The point defect Sb_Si in beta-Si3N4 (charge +1, atom: N with 2 Si at 1.73 to 1.74 Å and 1 Sb at 1.93 Å, 1.9 Å from the defect) was studied in r2SCAN ΔSCF (remark: such values missed their lab check), where its core-level N 1s binding-energy shift (relative to the same site in the perfect crystal) equals 0.91 eV, its core-level N 1s binding-energy shift (relative to the mean over N's sites in the perfect crystal) equals 1.01 eV, its initial-state part of the N 1s shift (relative to the same site in the perfect crystal) equals 1.24 eV and its final-state (screening) part of the N 1s shift (relative to the same site in the perfect crystal) equals -0.33 eV. Within r2SCAN ΔSCF on r2SCAN+rVV10 geometries, an N atom (in C5H15N2Si; bonded to 2 C and Si) of reacted SiMe2(NMe2)2 (split into C5H15N2Si (on Mo) and CH3 (on Mo)) on bare Mo(110) (coverage 0.89 per nm²) (remark: not checked against measurements; other products may be lower; the hole is probably overscreened in this small cell) is found to have a core-level N 1s binding-energy shift (relative to N bonded to 2 C and Si in gaseous SiMe2(NMe2)2, after adding the adsorbate-free surface's work function) of -0.52 eV and a final-state (screening) part of the N 1s shift (relative to N bonded to 2 C and Si in gaseous SiMe2(NMe2)2, after adding the adsorbate-free surface's work function) of -1.92 eV. Within r2SCAN ΔSCF on HSE06 geometries, an N atom (bonded to 1 H at 1.00 Å, 1 Al at 1.91 Å and 2 Ga at 1.97 Å; bonded to the added H; 6.4 Å into the Al0.25Ga0.75N from the interface at the Ga face (0001) of GaN) at interstitial H (charge +1; 5.4 Å into the Al0.25Ga0.75N from the interface at the Ga face (0001) of GaN) in a stack of commensurately strained Al0.25Ga0.75N on (0001) GaN (remark: atoms' shifts narrowly missed their lab check; one small model of the interface; the alloy is an ordered stand-in) is found to have a core-level N 1s binding-energy shift (relative to the same atom without the defect) of 1.30 eV. Within r2SCAN ΔSCF on r2SCAN+rVV10 geometries, an N atom (bonded to 2 C and Zr; one of 2 alike) of intact adsorbed Zr(NMe2)4 on hydroxylated m-HfO2(-111) with terminal and bridging OH coverages of 2.3 and 2.3 nm⁻² (θ = 0.76 nm⁻²) (remark: not checked against measurements; at best metastable, as a reacted form is lower) is found to have a core-level N 1s binding-energy shift (relative to N bonded to 2 C and Zr in gaseous Zr(NMe2)4) of -0.17 eV, an initial-state part of the N 1s shift (relative to N bonded to 2 C and Zr in gaseous Zr(NMe2)4) of 0.74 eV and a final-state (screening) part of the N 1s shift (relative to N bonded to 2 C and Zr in gaseous Zr(NMe2)4) of -0.91 eV. An N atom (in C8H18N2W; bonded to C and W; one of 2 alike) of the adsorbed product of the step O-H* + O-W(NtBu)2(NMe2)* → (O)2W(NtBu)2* + HNMe2 (earlier: W(NtBu)2(NMe2)2 binds at O-H and loses NMe2 as HNMe2) on a-SiO2 (4.1 OH/nm²) (θ = 0.69 nm⁻²) was studied in r2SCAN ΔSCF on r2SCAN+rVV10 geometries (remark: not checked against measurements; one small patch, and a learned potential made the glass; the surface is metastable, as it has a lower form; the product may have lower forms), where its core-level N 1s binding-energy shift (relative to N bonded to C and W in gaseous W(NtBu)2(NMe2)2) equals 0.86 eV, its initial-state part of the N 1s shift (relative to N bonded to C and W in gaseous W(NtBu)2(NMe2)2) equals 1.30 eV and its final-state (screening) part of the N 1s shift (relative to N bonded to C and W in gaseous W(NtBu)2(NMe2)2) equals -0.44 eV. Within HSE06 ΔSCF on r2SCAN geometries, the (N_O–O_N) defect complex in orthorhombic Si2N2O in Cmc21 (charge -2, atom: N with 3 Si at 1.68 to 1.79 Å, 2.3 Å from the defect) (remark: such values missed their lab check) is found to have a core-level N 1s binding-energy shift (relative to the perfect crystal) of -2.30 eV. An N atom (bonded to 2 H and N, and to Ru of the surface) of intact adsorbed N2H4 on (2×2)-O/Ru(0001) (0.25 ML, hcp hollow) (θ = 0.99 nm⁻²) was studied in RPBE ΔSCF on r2SCAN+rVV10 geometries (remark: not checked against measurements), where its core-level N 1s binding-energy shift (relative to N bonded to 2 H and N in gaseous N2H4, after adding the adsorbate-free surface's work function) equals -0.46 eV. An N atom (in C6H18HfN3; bonded to 2 C and Hf; one of 3 alike) of the adsorbed product of the step Si-H* + Hf(NMe2)4 → Si-Hf(NMe2)3* + HNMe2 on H-terminated 4H-SiC(0001) (one H per surface Si) (θ = 1.02 nm⁻²) was studied in PBEsol ΔSCF on r2SCAN+rVV10 geometries (remark: not checked against measurements; the product may have lower forms), where its core-level N 1s binding-energy shift (relative to N bonded to 2 C and Hf in gaseous Hf(NMe2)4) equals 0.30 eV.